DFT results

According to r2SCAN+D3(BJ), WMo₃Se₃Te₅ (Pm, #6) has a formation enthalpy of -0.35 eV per atom.
At the revTPSS level, BiVSi2S2 (P4mm) (remark: doubtful: it includes the strain energy of another functional's geometry) shows a formation enthalpy of -0.19 eV per atom.
At the MACE-MPA-0 (machine-learned potential) level, TaMoS₄ (P3̄m1, #164) (remark: doubtful: it includes the strain energy of another functional's geometry) shows a formation enthalpy of -0.93 eV per atom.
At the RPBE level, Hf₃NbN₄ (R3̄m, #166) (remark: doubtful: it includes the strain energy of another functional's geometry) shows a formation enthalpy of -1.36 eV per atom.